At the GGA-PBEsol level, stannite Cu2S4SnZn (uniaxial [001] strain of -1.6%) shows a computed band gap of 0.00 eV.
At the HSE level, AlGaIn4P6 in Cm (uniaxial [100] strain of -3%) shows a computed band gap of 1.92 eV.
At the GGA-PBEsol level, Al2GaIn3N6 in Cm (under biaxial strain of +2.4% in the (001) plane) shows a computed band gap of 0.85 eV.
At the HSE level, BiCdLi in P4/nmm (keeping the MgLiBi lattice) shows a computed band gap of 0.00 eV.
When Ba0.5Sr0.5TiO3 (alloy, Pm-3m) is measured, the optical gap is 3.2 eV (film, spin-coated at 8000 rpm on Si, annealed at 850 C, Tauc plot from reflectance). According to rSCAN, BaO6SrTi2 in Cm has a computed band gap of 2.56 eV.
According to GGA-PBEsol, Li2CrF6 in P42/mnm (+1% uniaxial strain along [001]) has a computed band gap of 0.00 eV.
When unstrained CsCl (Pm-3m) is measured, the band gap is 8.1 eV. According to GW (G₀W₀@PBE), alpha-CsCl in Pm-3m (+1% biaxial strain in the (001) plane) has a computed band gap of 7.38 eV.
In the lab, unstrained HfO2 (monoclinic, P21/c) shows a band gap of 5.8 eV. At the vdW-DF-cx level, monoclinic HfO2 in P2_1/c (under biaxial strain of -2.25% in the (001) plane) shows a computed band gap of 4.15 eV.